## reaction HI* → H* + I* on Ru(0001) precovered with 3.1 Me-amd per nm², 1.59 nm² cell, Me-amd: N,N'-dimethylacetamidinate
r2SCAN+rVV10//rev-vdW-DF2 results
remark: the same calculation in rev-vdW-DF2 missed its lab check on clean surfaces' barriers; the clean surface's value is doubtful; the saddle is mainly another motion than the bond's breaking; it binds differently on the clean surface; the clean surface's cell may differ in width
coverage-induced shift of the transition-state energy from its clean-surface value, both relative to the gas phase: 0.61 eV

## the reaction MoOCl4* → MoCl4* + O* on Si-terminated Mo3Si(110) precovered with 7.4 Cl per nm², 1.35 nm² cell
optB88-vdW//rev-vdW-DF2 results
remark: the same calculation in rev-vdW-DF2 missed its lab check on clean surfaces' barriers; the layer rearranges into a higher form than its reference, and a lower one may exist; it binds differently on the clean surface
coverage-induced shift of the transition-state energy from its clean-surface value, both relative to the gas phase: 3.23 eV

## the reaction RuCp2* → Ru(Cp)* + (Cp)* on Al-terminated RuAl(100) precovered with 14.9 Al per nm², 1.61 nm² cell
RPBE//rev-vdW-DF2 results
remark: the layer is metastable; DFT didn't follow the whole path; it binds differently on the clean surface; the clean surface's value is doubtful
coverage-induced shift of the transition-state energy from its clean-surface value, both relative to the gas phase: -1.71 eV

## surface step Ir(acac)3* → Ir(acac)2* + acac* on a slab of Ir(211) carrying 1.1 preadsorbed acetylacetonate per nm², 1.82 nm² cell, acac: acetylacetonate
rev-vdW-DF2 results
remark: this method missed its lab check on clean surfaces' barriers; DFT didn't follow the whole path; the clean surface's value is doubtful; it binds differently on the clean surface
coverage-induced shift of the transition-state energy from its clean-surface value, both relative to the gas phase: 0.59 eV

## the reaction Rh(EtCp)(cod)* → Rh(cyclo[CCH2CH2CHCHCH2CH2CH])(EtCp)* + H* on Rh(211) precovered with 7.9 O per nm², 1.78 nm² cell, cod: 1,5-cyclooctadiene
rev-vdW-DF2 results
remark: this method missed its lab check on clean surfaces' barriers; the layer rearranges into a higher form than its reference, and a lower one may exist; it binds differently on the clean surface
coverage-induced shift of the transition-state energy from its clean-surface value, both relative to the gas phase: 2.12 eV

## reaction Ni(dmap)2* → Ni(CH3N(CH3)CHCH(CH3)O)(dmap)* + H* on Ni/Si-terminated NiSi(111) precovered with 5.2 Cl per nm², 1.54 nm² cell, dmap: 1-dimethylamino-2-propoxide
RPBE//rev-vdW-DF2 results
remark: the layer rearranges into a higher form than its reference, and a lower one may exist; the search may have missed a lower arrangement of the layer; the clean surface was searched harder than the layer
coverage-induced shift of the transition-state energy from its clean-surface value, both relative to the gas phase: 1.90 eV

## the reaction SiH3N(CH3)2* → SiH2N(CH3)2* + H* on Si-terminated NbSi2(10-12) precovered with 6.5 Br per nm², 1.53 nm² cell
optB88-vdW//rev-vdW-DF2 results
remark: the same calculation in rev-vdW-DF2 missed its lab check on clean surfaces' barriers; the surface itself rearranges; the layer rearranges into a higher form than its reference, and a lower one may exist; getting through the layer probably has a higher barrier; it binds differently on the clean surface
coverage-induced shift of the transition-state energy from its clean-surface value, both relative to the gas phase: 1.59 eV

## H2* → 2 H* on Cp-precovered Mo(321) (2.4 Cp/nm²), cell cross-section 1.67 nm^2
RPBE//rev-vdW-DF2 results
remark: the layer has a lower arrangement that the search missed; the clean surface's cell may differ in width
coverage-induced shift of the transition-state energy from its clean-surface value, both relative to the gas phase: 0.20 eV

## reaction Mo((CH3)3CN)2(N(CH3)2)2* → Mo((CH3)3CN)2(N(CH3)2)* + N(CH3)2* on Si-terminated tetragonal MoSi2(112) precovered with 4.8 Cl per nm², cell cross-section 1.65 nm^2
r2SCAN+rVV10//rev-vdW-DF2 results
remark: the same calculation in rev-vdW-DF2 missed its lab check on clean surfaces' barriers; the surface itself rearranges; the layer rearranges into a higher form than its reference, and a lower one may exist; the clean surface was searched harder than the layer; it binds differently on the clean surface
coverage-induced shift of the transition-state energy from its clean-surface value, both relative to the gas phase: 2.13 eV

## reaction SiCl* → Cl* + Si* on Ni-terminated δ-Ni2Si(100) (axes b < a < c) precovered with 15.3 Si per nm², cell cross-section 1.05 nm^2
optB88-vdW//rev-vdW-DF2 results
remark: the same calculation in rev-vdW-DF2 missed its lab check on clean surfaces' barriers; the barrier may be too high, as the path starts above the reactants' lowest state; the clean surface's value is doubtful
coverage-induced shift of the transition-state energy from its clean-surface value, both relative to the gas phase: 1.12 eV